DFT results

According to r²SCAN with spin–orbit coupling, La5CoIn [P4/mmm] has a magnetic anisotropy constant of -0.27 MJ/m³ and a magnetic anisotropy energy of -0.36 meV per magnetic atom.